Computed values

| compound | system | functional | remark | result |
|---|---|---|---|---|
| pristine Cu(111) | surface Cu atom (bonded to 9 Cu, and to N of the adsorbate; 0.2 Å above the adsorbate-free surface's top heavy atom) beside reacted (3-dimethylaminopropyl)dimethylindium (split into C6H15InN (on Cu) and CH3 (on Cu)), coverage 1.14 per nm² | RPBE ΔSCF on r2SCAN+rVV10 geometries | its lab check passed, but had no case like this; other products may be lower | copper 2p3/2 electron binding energy below the Fermi level after calibration against a single experimental peak 932.43 eV; XPS chemical shift of Cu 2p3/2 from the substrate component -0.38 eV |
| Mo substituting for Si at the coincidence interface of tetragonal MoSi2(110) with N-terminated wurtzite AlN(000-1) | one antisite atom per 0.71 nm², matched at 4:9 surface cells, rotated by 0.1°, AlN strained by -2.8% and -3.1% | PBEsol | not checked against measurements; an idealized interface, with no sites tried inside the AlN | solute binding energy at the most stable site relative to a substitutional site in bulk MoSi2, negative if bound -3.55 eV |
| ferroelectric orthorhombic hafnia | N_{O} defect, charge 0, spin 1/2, on the O site with 3 Hf at a mean 2.10 Å, about C1 symmetry, nucleus: O with 3 Hf at 2.04 to 2.16 Å, 2.67 Å from the atom with the most spin | HSE06 | the electron may be partly the host's own | ¹⁷O isotropic hyperfine coupling constant -14.7 MHz; ¹⁷O anisotropic HFCC A_aniso (A∥ = A_iso + 2A_aniso) -7.30 MHz; ¹⁷O quadrupole coupling constant 1.86 MHz; quadrupolar asymmetry parameter ηQ 0.38; site spin magnetisation (Voronoi-cell integration) 0.042 electrons; s contribution to the site's PAW-sphere spin magnetisation 0.002 electrons |
| RhO* on Rh(111) | - | optB88-vdW//rev-vdW-DF2 | the same calculation in rev-vdW-DF2 missed its lab check | energy of formation from Rh(s), H2O(g) and H2(g) 1.91 eV |
| isolated neutral Y–La atom pair | lowest electronic state found, spin-unrestricted | scalar-relativistic r2SCAN | - | ⟨S²⟩(R = 0.35 Å) 0.00; ⟨S²⟩(R = 0.4 Å) 0.00; ⟨S²⟩(R = 0.45 Å) 0.00; ⟨S²⟩(R = 0.5 Å) 6.01; ⟨S²⟩(R = 0.6 Å) 2.01; ⟨S²⟩(R = 0.7 Å) 6.01 |
| the aqueous cleavage of the Si-O bond of SiF3-OSi(NH2)3 (a cluster model of silicon oxynitride) by F⁻ | 3 further explicit waters, etchant at 1 mol/L, associative path | ωB97M-V/SMD//B3LYP-D4 | this method missed its lab check; no saddle was found, so a constrained structure stands in for it; in ωB97M-V/SMD it lies below a neighboring minimum, so is no barrier from that side | G_rel of the 1st TS (forming Si–F bond, 25 °C, zero at separated reactants) 34.3 kJ mol⁻¹ |
| NiSi2 | B step (close-packed, with a triangular microfacet) on the (111) surface, fluorite structure, unreconstructed, terrace ending in a whole Si-Ni-Si layer, one layer high, from the vicinal (331) surface with terraces 7.7 Å wide, third lowest-energy edge termination in PBEsol at midway chemical potentials, whose least coordinated atom is Si with 4 neighbours, with 1 more Si atom per period than the crystal and its terraces would have | PBEsol | such dipoles came out smaller than the few measured ones | step dipole moment per repeat unit (positive when it reduces the work function) -0.305 D |
| thermal ALD of Ru on Ru(0001) from Ru(Me-amd)2(CO)2, then O2, then CH3OH | doses: 10 Pa for 2 s then 100 Pa for 10 s then 100 Pa for 10 s, with 5 s purges, Me-amd: N,N'-dimethylacetamidinate | a mean-field microkinetic model on optB88-vdW//rev-vdW-DF2 (worse than guessing on published processes) | this model missed its lab check; the model has no sink for the precursor's carbon, so any that stays limits growth; self-limited growth, with solid RuO2 favoured | net Ru gain per ALD cycle at a substrate temperature of 200 °C 0.80 atoms/nm² |
| RuCp2 adsorbed on bare Cu2O(111) | coverage 0.81 per nm², intact | r2SCAN+rVV10 | - | adsorbate net charge from Bader analysis 0.06 e; adsorption-induced vacuum level shift -0.96 eV |
| interstitial hydrogen in amorphous indium gallium oxide (In:Ga = 1:2) | mean over sites | HSE06 (relaxed in HSE06) | a learned potential made the glass; not checked against measurements; in r2SCAN it would probably ionise first at some sites | lowest single-jump barrier, M–H → M′–H, charge -1 0.91 eV |
| gaseous GeHMe3 | name: trimethylgermane | ωB97X-D3(BJ) | - | zero point energy (ZPE) 3.216 eV |
| the gas-phase reaction Ru(EtCp)(dmpd) + Si(NH2)4 → Ru(NHSi(NH2)3)(dmpd) + EtCpH | second reactant: a molecular model of an amino group; surface modeled: silicon nitride; EtCpH: 1-ethylcyclopentadiene, dmpd: 2,4-dimethylpentadienyl | PBE0-D3(BJ)//ωB97X-D3(BJ) | not checked against measurements; the new group bends back onto the metal, which a surface may not allow | enthalpy of reaction at 298 K 160.5 kJ mol⁻¹ |